Computed values

zinc blende Zn0.67Mg0.33O with Na on 4.17% of the cation sites and compensating vacancies on 2.08% of the O sites, stress-free, one quasi-random Zn30Mg16Na2O47 cell
functional: HSE06 on r²SCAN+rVV10 geometries
remark: not checked against measurements
energy relative to the wurtzite phase: 39.7 meV per formula unit